Calculated properties

crystal & case & theory & remark & binding energy of occupied level 2 (counted from the highest, with levels of like energy grouped) [eV] & binding energy of occupied level 3 (counted from the highest, with levels of like energy grouped) [eV] & binding energy of occupied level 4 (counted from the highest, with levels of like energy grouped) [eV] & binding energy of occupied level 5 (counted from the highest, with levels of like energy grouped) [eV] & binding energy of occupied level 6 (counted from the highest, with levels of like energy grouped) [eV] & binding energy of occupied level 7 (counted from the highest, with levels of like energy grouped) [eV] \\
\hline
gaseous Li(O2CH) & name: (formato)lithium & G0W0@ωB97X-D3(BJ)//ωB97X-D3(BJ) & not checked against measurements & 11.0 & 14.5 & 15.2 & 16.1 & 19.3 & 29.6 \\
gaseous Te(tBu)2 & name: bis(tert-butyl)tellurium & G0W0@ωB97X-D3(BJ)//ωB97X-D3(BJ) & not checked against measurements & 9.2 & 9.8 & 11.9 & 12.2 & 13.2 & 13.6 \\
gaseous MgCl(OMe) & name: chloro(methoxo)magnesium & G0W0@ωB97X-D3(BJ)//ωB97X-D3(BJ) & not checked against measurements & 11.6 & 12.7 & 15.1 & 15.3 & 21.8 & 24.1 \\
gaseous Zn(OEt)2 & name: diethoxozinc & G0W0@ωB97X-D3(BJ)//ωB97X-D3(BJ) & not checked against measurements & 10.3 & 10.7 & 13.3 & 13.5 & 14.1 & 14.4 \\
gaseous AlH2(nBu) & name: butyldihydridoaluminium & G0W0@ωB97X-D3(BJ)//ωB97X-D3(BJ) & not checked against measurements & 10.8 & 12.0 & 12.6 & 13.4 & 14.4 & 14.8 \\
gaseous AlF2Cl & name: chlorodifluoroaluminium & G0W0@ωB97X-D3(BJ)//ωB97X-D3(BJ) & not checked against measurements & 13.1 & 14.6 & 15.6 & 16.2 & 16.9 & 17.9 \\
gaseous InMe(NMe3) & name: methyl(trimethylamine)indium & G0W0@ωB97X-D3(BJ)//ωB97X-D3(BJ) & not checked against measurements & 9.3 & 11.4 & 12.7 & 13.5 & 13.8 & 14.6 \\
gaseous AlH3(OMe2) & name: (dimethyl ether)trihydridoaluminium & G0W0@ωB97X-D3(BJ)//ωB97X-D3(BJ) & not checked against measurements & 12.3 & 13.1 & 14.7 & 15.0 & 15.6 & 17.8 \\